[PBEsol] Ge₇Si₅ (Cm, monoclinic), at 2 GPa: volume = 21 Å³ per atom